According to r2SCAN+D3(BJ), the (11-20) face of RbLaSe2 [No. 166] (film 17.6 angstroms in thickness) has a valence band maximum below the vacuum level of 4.42 eV.
According to HISS, the (11-20) face of HgZnSeTe [No. 156] (film 8.6 angstroms in thickness) has a valence band maximum below the vacuum level of 6.01 eV.
At the GGA-PBEsol level, the (110) surface of Cs2KInCl6 [Fm-3m] (7.7 Å film) shows a valence band maximum below the vacuum level of 6.51 eV.
At the LDA level, the (001) surface of AgNO3 [P21212] (20.4 Å film) shows a valence band maximum below the vacuum level of 6.72 eV.
At the WC level, the (0 0 1) face of α-cristobalite BeF2 [No. 92] (film 6.6 angstroms in thickness) shows a valence band maximum below the vacuum level of 8.54 eV.
At the r²SCAN level, a (010) film of MgTe (ca. 14 Å thick, outermost tellurium exchanged for sulfur) shows a valence band maximum below the vacuum level of 5.65 eV.
At the HISS level, a sheet of Nb2Sn3S10 [No. 12] (number of layers: 1) shows a valence band maximum below the vacuum level of 6.09 eV.
According to r2SCAN+D3(BJ), a sheet of Sn3S4Se2 [No. 146] (3-layer) (remark: doubtful) has a valence band maximum below the vacuum level of 6.29 eV.